DFT results

Within DFT (PBEsol), SrNiSiN [P4/nmm] is found to have a computed VBM–CBM gap of 0.00 eV.

Within HSE12+SOC, Ti3Mo2 [I4/mmm] is found to have a computed VBM–CBM gap of 0.00 eV.

Within TM, WPd2 [I4/mmm] is found to have a computed VBM–CBM gap of 0.00 eV.

Within HISS, Sc2SbTe [R3m] is found to have a computed VBM–CBM gap of 0.00 eV.

Within TASK, wolframite InTaO4 (+1% uniaxial strain along [010], other dimensions held) is found to have a computed VBM–CBM gap of 4.91 eV.

hafnon (HfSiO4) was studied in B3PW91, where its computed VBM–CBM gap equals 7.46 eV. As measured, HfSiO4 (amorphous) has a band gap of 6.0 eV.

Within hybrid DFT (HSE06), Rb2MgSnSe4 [I-4] is found to have a computed VBM–CBM gap of 2.81 eV.

Y2Fe4Si3Ge [Amm2] (+1.2% biaxial strain in the (001) plane) was studied in SCAN, where its computed VBM–CBM gap equals 0.00 eV.